PET-OMat-S (machine-learned potential) predicts that ScZr₃ (P6̄m2) has a bulk modulus of 79 GPa. PET-OMAD-S (machine-learned potential) gives In₃As₂P (I4̄m2) a bulk modulus of 56 GPa.